Simulation summary

## cubic TiS2 [Fd-3m], -2.4% uniaxial strain along [001], other dimensions held
r2SCAN results
mean nearest-neighbor separation: 2.409 Å
shortest center-to-vertex distance in the S coordination polyhedron: 2.409 Å
distance from S to its farthest first-shell neighbor: 2.424 Å